- Zr5Si4 (Pnma): r²SCAN atomic volume 18.5 Å³/atom
- CoNiGe (Pnma): r²SCAN calculated density 9.07 g/cc, signed distance to the hull of all other phases (positive above) 43 meV per atom, cohesive energy per atom 4.55 eV atom⁻¹, density of states at the Fermi energy 0.47 per eV per atom
- BiScIrO6 (P312): r²SCAN+rVV10 formation energy -1.78 eV atom⁻¹
- wurtzite beryllium selenide: HSE calculated smallest direct gap 4.98 eV [measured: BeSe (zincblende, F-43m): smallest direct gap 5.5 eV (direct gap at zone centre)]
- Al3RhO6 (R3), (2-1-13) face: r²SCAN+rVV10 (remark: may be polar) surface energy 2.37 J m-2
- Y8MnFe4Sc2GaO24 (P2_1/c): r²SCAN formation energy -3.12 eV atom⁻¹
- La3ScGe3 (P-62m): r²SCAN (remark: the magnetic order is undecided) maximum on-site magnetic moment 0.05 Bohr magnetons, volume magnetization μ_0M 0.01 T, absolute DOS spin polarization at E_F 9 %, FM stabilisation energy against the most favourable competing order 2 meV per magnetic atom
- Ag3Sn6As (P-4): r²SCAN magnetic moment per atom 0.00 μB per atom
- Ti3B2 (P4/mbm): r²SCAN atomic volume 11.8 Å³/atom
- TiP3N6 (P2_1/c): r²SCAN+rVV10 atomic volume 10.5 Å³/atom
- Al2WO6 (P-31m): r²SCAN calculated density 6.62 g/cc, signed distance to the hull of all other phases (positive above) 35 meV per atom, cohesive energy per atom 6.41 eV atom⁻¹
- NiPd2Zn (P4/mmm): r²SCAN calculated density 10.46 g/cc, signed distance to the hull of all other phases (positive above) 74 meV per atom, cohesive energy per atom 3.87 eV atom⁻¹, density of states at the Fermi energy 0.41 per eV per atom